Computed values

TiGeSi (Cmcm) / r2SCAN, for the best-conducting or the mean polarisation (remark: above a zero of ε1 at 0.67 eV that is too damped to count) / lowest plasmon energy (best-conducting or mean polarization) 18.75 eV
Ti-Nb-Pd compound Ti2NbPd (P4/mmm) / r2SCAN+rVV10, for the best-conducting or the mean polarisation (remark: above a zero of ε1 at 2.92 eV that is too damped to count) / lowest plasmon energy (best-conducting or mean polarization) 10.65 eV